First-principles data

FeCo2Al3 (space group I4/mmm), I4/mmm order with 67% unlike pairs by HISS => theoretical band gap 0.00 eV